Calculated properties

[LDA on r2SCAN+rVV10 geometries] a free-standing (001) film of 6 cation layers cut from antipolar orthorhombic (Pbca) ZrO2, indexed on a 10.1 × 5.3 × 5.1 Å cell, bare, doped with 1 La for Zr and 1 interstitial H per 53 Å² cell, dopants in the second cation layer (remark: the same calculation in r2SCAN+rVV10 missed its lab check; includes a rearrangement of a face with the dopants in the middle): seg. energy w.r.t. mid-film (negative means favorable) = -0.721 eV per La